{"compound": "La5Ru2Ag", "space_group": "I4/mcm", "method": "DFT (r2SCAN)", "Ag 4d electron count per atom (filled states)": 9.8, "mean energy of the filled silver 4d states measured from the Fermi level [eV]": -5.02}
{"compound": "Y4RhPd2", "space_group": "R-3m", "method": "DFT (r2SCAN)", "Y 4d electron count per atom (filled states)": 2.0, "mean energy of the filled yttrium 4d states measured from the Fermi level [eV]": -2.21, "Rh 4d electron count per atom (filled states)": 8.4, "mean energy of the filled rhodium 4d states measured from the Fermi level [eV]": -2.50, "Pd 4d electron count per atom (filled states)": 9.2, "mean energy of the filled palladium 4d states measured from the Fermi level [eV]": -3.72}
{"compound": "Mg3ZrIn4", "space_group": "I4/mmm", "method": "DFT (r2SCAN)", "Zr 4d electron count per atom (filled states)": 3.4, "mean energy of the filled zirconium 4d states measured from the Fermi level [eV]": -1.80, "In 5s electron count per atom (filled states)": 1.3, "mean energy of the filled indium 5s states measured from the Fermi level [eV]": -5.84, "In 5p electron count per atom (filled states)": 2.7, "mean energy of the filled indium 5p states measured from the Fermi level [eV]": -3.07}
{"compound": "Ta4Nb2In3C3", "space_group": "C2/c", "method": "DFT (r2SCAN)", "In 5p electron count per atom (filled states)": 2.2, "mean energy of the filled indium 5p states measured from the Fermi level [eV]": -3.66, "C 2p electron count per atom (filled states)": 3.2, "mean energy of the filled carbon 2p states measured from the Fermi level [eV]": -5.18}
{"compound": "Cs4La3CeS8", "space_group": "R-3m", "method": "r2SCAN+rVV10", "Cs 5p electron count per atom (filled states)": 6.0, "normalized first moment of the occupied Cs 5p projected density of states about the VBM [eV]": -9.54, "La 5d electron count per atom (filled states)": 1.7, "La 4f electron count per atom (filled states)": 0.2, "normalized first moment of the occupied La 4f projected density of states about the VBM [eV]": -2.42, "Ce 5d electron count per atom (filled states)": 1.7}
{"compound": "V5MoSb2", "space_group": "P-4m2", "method": "DFT (r2SCAN)", "V 3d electron count per atom (filled states)": 4.1, "mean energy of the filled vanadium 3d states measured from the Fermi level [eV]": -1.74, "Mo 4d electron count per atom (filled states)": 5.6, "mean energy of the filled molybdenum 4d states measured from the Fermi level [eV]": -2.58, "Sb 5s electron count per atom (filled states)": 1.4, "mean energy of the filled antimony 5s states measured from the Fermi level [eV]": -11.16}
{"compound": "LiAcP4O12", "space_group": "C2/c", "method": "DFT (r2SCAN)", "O 2p electron count per atom (filled states)": 5.0, "normalized first moment of the occupied O 2p projected density of states about the VBM [eV]": -2.41}
{"compound": "C14H8O3", "space_group": "C2/c", "method": "r2SCAN+rVV10", "C 2p electron count per atom (filled states)": 2.7, "normalized first moment of the occupied C 2p projected density of states about the VBM [eV]": -4.91, "H 1s electron count per atom (filled states)": 0.7, "normalized first moment of the occupied H 1s projected density of states about the VBM [eV]": -5.41, "O 2p electron count per atom (filled states)": 4.4, "normalized first moment of the occupied O 2p projected density of states about the VBM [eV]": -3.89}
{"compound": "C13H17Cl2N5O2Pt", "space_group": "P-1", "method": "r2SCAN+rVV10", "Pt 5d electron count per atom (filled states)": 8.4, "normalized first moment of the occupied Pt 5d projected density of states about the VBM [eV]": -2.76, "C 2p electron count per atom (filled states)": 2.7, "normalized first moment of the occupied C 2p projected density of states about the VBM [eV]": -5.80, "O 2p electron count per atom (filled states)": 4.5, "normalized first moment of the occupied O 2p projected density of states about the VBM [eV]": -4.50}
{"compound": "HfTi2Ni3PdAs4", "space_group": "Pm", "method": "DFT (r2SCAN)", "Pd 4d electron count per atom (filled states)": 9.1, "mean energy of the filled palladium 4d states measured from the Fermi level [eV]": -4.30, "As 4s electron count per atom (filled states)": 1.6, "mean energy of the filled arsenic 4s states measured from the Fermi level [eV]": -12.28, "As 4p electron count per atom (filled states)": 3.8, "mean energy of the filled arsenic 4p states measured from the Fermi level [eV]": -4.46}
{"compound": "Ca2Cu5Zn5", "space_group": "Pmmm", "method": "DFT (r2SCAN)", "Cu 3d electron count per atom (filled states)": 9.8, "mean energy of the filled copper 3d states measured from the Fermi level [eV]": -3.18, "Zn 3d electron count per atom (filled states)": 10, "mean energy of the filled zinc 3d states measured from the Fermi level [eV]": -7.55}
{"compound": "BaPd4SnAs2", "space_group": "P4/mmm", "method": "DFT (r2SCAN)", "Sn 5p electron count per atom (filled states)": 2.6, "mean energy of the filled tin 5p states measured from the Fermi level [eV]": -3.66, "As 4s electron count per atom (filled states)": 1.7, "mean energy of the filled arsenic 4s states measured from the Fermi level [eV]": -11.23, "As 4p electron count per atom (filled states)": 3.8, "mean energy of the filled arsenic 4p states measured from the Fermi level [eV]": -3.44}